Calculated properties

Crystal; Space group; Case; Method; Remark; Result; lab value
NiPt2W; I4/mmm; -; DFT-PBEsol; -; "frequency of the lowest Γ-point optical mode (negative values denote imaginary frequencies) 119.3 cm⁻¹; ρ_ph(300 K) in the ab plane 18.89 micro-ohm cm; e-ph resistivity at 300 K (I ∥ c) 33.85 micro-ohm cm; EPC constant λ 0.366; conduction-electron mean free path at 300 K 5.774 nm"; -
Al5Sb3Te3; Pmm2; -; DFT-PBEsol; -; frequency of the lowest Γ-point optical mode (negative values denote imaginary frequencies) 30.88 cm⁻¹; -
Cl7RbSc2; Cmmm; under biaxial strain of +3% in the (001) plane, other dimensions fixed; r²SCAN+D3(BJ); -; "frequency of the lowest Γ-point optical mode (negative values denote imaginary frequencies) 41.23 cm⁻¹; mean electronic dielectric constant ε_∞ 3.389; static refractive index n(0) averaged over directions 1.841"; -
Zr3W2; I4/mmm; -; DFT-r2SCAN; -; frequency of the lowest Γ-point optical mode (negative values denote imaginary frequencies) 63.71 cm⁻¹; -
hexagonal MoTe2; -; shear strain of +2.4% between the [11-20] and [0001] directions; vdW-DF-cx; -; frequency of the lowest Γ-point optical mode (negative values denote imaginary frequencies) 31.02 cm⁻¹; -
Cs4S5Se; Cm; same cell size and shape as Fr4SeS5; DFT-r2SCAN; -; "frequency of the lowest Γ-point optical mode (negative values denote imaginary frequencies) 27.43 cm⁻¹; mean electronic dielectric constant ε_∞ 3.488; static refractive index n(0) averaged over directions 1.868"; -
LaAgPt2Tl2; Cccm; -; DFT-PBEsol; -; frequency of the lowest Γ-point optical mode (negative values denote imaginary frequencies) -61.14 cm⁻¹; -
As4Cd4CsK2Rb; C2/m; uniaxially strained by +2.4% along [001]; DFT-r2SCAN; -; frequency of the lowest Γ-point optical mode (negative values denote imaginary frequencies) 37.77 cm⁻¹; -
AgAlGeSe4; I-4; -; DFT-r2SCAN; -; "frequency of the lowest Γ-point optical mode (negative values denote imaginary frequencies) 49.36 cm⁻¹; mean electronic dielectric constant ε_∞ 6.977; average lattice thermal conductivity at 300 K 2.140 W/mK; lattice thermal conductivity perpendicular to the c axis at 300 K 2.076 W/mK; κ_ph ∥ c at 300 K 2.268 W/mK; isotopically pure lattice thermal conductivity κ_pure at 300 K, averaged over x, y and z 2.157 W/mK"; -
HgOSeY; C2; -; DFT-r2SCAN; doubtful; "frequency of the lowest Γ-point optical mode (negative values denote imaginary frequencies) 15.30 cm⁻¹; mean electronic dielectric constant ε_∞ 6.910; static refractive index n(0) averaged over directions 2.629"; -
Te; P3_121; uniaxially strained by -1% along [0001]; DFT-r2SCAN; -; frequency of the lowest Γ-point optical mode (negative values denote imaginary frequencies) 81.82 cm⁻¹; -
CdAlB4; Immm; -; SevenNet-l3i5 (machine-learned potential); -; frequency of the lowest Γ-point optical mode (negative values denote imaginary frequencies) -307.2 cm⁻¹; -
scheelite GeO4Zr; -; -; DFT-r2SCAN; -; "frequency of the lowest Γ-point optical mode (negative values denote imaginary frequencies) 169.2 cm⁻¹; average lattice thermal conductivity at 300 K 13.30 W/mK; lattice thermal conductivity perpendicular to the c axis at 300 K 15.23 W/mK; κ_ph ∥ c at 300 K 9.435 W/mK; isotopically pure lattice thermal conductivity κ_pure at 300 K, averaged over x, y and z 13.60 W/mK"; -
BeCd4Se2Te3; Cm; -; SevenNet-l3i5 (machine-learned potential); -; frequency of the lowest Γ-point optical mode (negative values denote imaginary frequencies) 28.26 cm⁻¹; -
Ge2SSe3; Cm; (001) biaxial strain, ε = -1.2%; SevenNet-l3i5+D3(BJ) (machine-learned potential); doubtful: it relaxed to a cell whose proportions differ from the given one's by over 8%; frequency of the lowest Γ-point optical mode (negative values denote imaginary frequencies) 58.30 cm⁻¹; -
Ni3PtAl4; Pmmm; -; DFT-HSE06; -; frequency of the lowest Γ-point optical mode (negative values denote imaginary frequencies) 49.60 cm⁻¹; -
AuBrClINa4; P2/m; uniaxially strained by +0.8% along [001]; DFT-PBEsol; -; "frequency of the lowest Γ-point optical mode (negative values denote imaginary frequencies) 30.36 cm⁻¹; mean electronic dielectric constant ε_∞ 3.784; static refractive index n(0) averaged over directions 1.945"; -
Tl2HgSiSe4; I-42m; +1.2% shear strain between [110] and [001]; DFT-PBEsol; -; frequency of the lowest Γ-point optical mode (negative values denote imaginary frequencies) 23.74 cm⁻¹; -
CuKNa4O2Se; P4/mmm; -; DFT-r2SCAN; -; "frequency of the lowest Γ-point optical mode (negative values denote imaginary frequencies) 72.40 cm⁻¹; mean electronic dielectric constant ε_∞ 3.332; static refractive index n(0) averaged over directions 1.825"; -
P2SrZn2; I4/mmm; -; SOGGA11; -; frequency of the lowest Γ-point optical mode (negative values denote imaginary frequencies) 69.04 cm⁻¹; -
CaO6Sc2Zr; R3; shear strain of +3.6% between the [11-20] and [0001] directions; DFT-PBEsol; -; "frequency of the lowest Γ-point optical mode (negative values denote imaginary frequencies) 170.1 cm⁻¹; mean electronic dielectric constant ε_∞ 4.559; static refractive index n(0) averaged over directions 2.135"; -
GeSb4SiZn2; I-42m; -; PET-OMat-S (machine-learned potential); "metallic, and in good metals electrons carry most of the heat; the lattice part leaves out scattering by electrons, so may be too high"; "frequency of the lowest Γ-point optical mode (negative values denote imaginary frequencies) 49.10 cm⁻¹; average lattice thermal conductivity at 300 K 11.62 W/mK; lattice thermal conductivity perpendicular to the c axis at 300 K 12.04 W/mK; κ_ph ∥ c at 300 K 10.76 W/mK; isotopically pure lattice thermal conductivity κ_pure at 300 K, averaged over x, y and z 11.91 W/mK"; -
CsY2TlTe4; P-6m2; -; DFT (LDA); -; frequency of the lowest Γ-point optical mode (negative values denote imaginary frequencies) 34.29 cm⁻¹; -
Na2NiO2; P-3m1; -; PBEsol+U; doubtful; frequency of the lowest Γ-point optical mode (negative values denote imaginary frequencies) 125.8 cm⁻¹; -
HfIrCu; Cmcm; -; DFT-HSE06; -; frequency of the lowest Γ-point optical mode (negative values denote imaginary frequencies) 82.86 cm⁻¹; -
Ge4MoSi4Ti2W; C222; -; PET-OMat-S (machine-learned potential); -; frequency of the lowest Γ-point optical mode (negative values denote imaginary frequencies) 108.5 cm⁻¹; -
Hf2S5SeTi; Cm; -; rVV10; -; frequency of the lowest Γ-point optical mode (negative values denote imaginary frequencies) -70.53 cm⁻¹; -
BaZnSiGe2; I4mm; -; PET-OMat-S (machine-learned potential); -; frequency of the lowest Γ-point optical mode (negative values denote imaginary frequencies) 90.05 cm⁻¹; -
AgZnAsO4; I-4; -; DFT-r2SCAN; -; frequency of the lowest Γ-point optical mode (negative values denote imaginary frequencies) 54.00 cm⁻¹; -
Hg2In2Sr; I4/mmm; -; DFT-r2SCAN; -; frequency of the lowest Γ-point optical mode (negative values denote imaginary frequencies) 31.37 cm⁻¹; -
P2SiTi; Pm; -; PET-OMAD-S (machine-learned potential); -; frequency of the lowest Γ-point optical mode (negative values denote imaginary frequencies) 61.74 cm⁻¹; -
ZnSiN2; I-42d; +1% biaxial strain in the (110) plane; DFT-r2SCAN; -; "frequency of the lowest Γ-point optical mode (negative values denote imaginary frequencies) 180.9 cm⁻¹; mean electronic dielectric constant ε_∞ 4.879; static refractive index n(0) averaged over directions 2.209"; ZnSiN2 (Pna21): refractive index = 2.179 (film, at 676.4 nm, in the basal plane, TE min guided mode, assumed to be n_x)